First-principles data

r2SCAN+rVV10 gives the (310) face of orthorhombic bismuth metasilicate (No. 36) a surface energy per unit area of 0.88 J/m².
r2SCAN predicts that the (001) face of Ga2Si2O7 (No. 14) has a surface energy per unit area of 0.94 J/m².
r2SCAN predicts that the (110) face of BaSn3S4 (No. 6) (remark: perhaps lowered by a distortion) has a surface energy per unit area of 0.29 J/m².
r2SCAN+rVV10 gives the (10-2) face of TeBrCl (No. 14) (remark: perhaps lowered by a distortion) a surface energy per unit area of 0.22 J/m².
r2SCAN+U gives the (001) face of MgFeCrO4 (No. 74) a surface energy per unit area of 1.39 J/m².
r2SCAN+U predicts that the (11-23) face of CuRu3O12 (No. 161) (remark: perhaps lowered by a distortion) has a surface energy per unit area of 0.10 J/m².
r2SCAN+rVV10 predicts that the (001) face of GaAsSe (No. 62) has a surface energy per unit area of 0.16 J/m².
r2SCAN+U predicts that the (10-1) face of manganese(II) arsenate (No. 14) has a surface energy per unit area of 0.62 J/m².
r2SCAN gives the (0001) face of iron carbide (No. 182) a surface energy per unit area of 2.52 J/m².
r2SCAN gives the (001) face of Ruddlesden-Popper Ba2ZrO4 (No. 139) a surface energy per unit area of 0.60 J/m².
r2SCAN predicts that the (110) face of magnesium metaborate (No. 15) has a surface energy per unit area of 0.70 J/m².
r2SCAN predicts that the (023) face of MgMo2O5 (No. 63) has a surface energy per unit area of 0.71 J/m².